We ran PET-MAD-S 1.6 (machine-learned potential) on CHf2Mg (space group R3m) and found that its shear modulus (VRH average) is 50.59 GPa, its aggregate Young's modulus Y (VRH) is 126.4 GPa, its energy relative to the P63/mmc phase is 9.38 meV per atom and its Poisson's ratio νH in the Hill approximation is 0.250.